Simulation summary

aqueous [RuO2(H2O)4]²⁺ (octahedral, triplet) was studied in ωB97M-V/SMD//B3LYP-D4 with no outer waters, where its Wiberg bond index for Ru–O(oxido) equals 1.61, its smallest WBI between Ru and a coordinated water molecule equals 0.21 and its max. WBI(Ru–OH2) equals 0.35.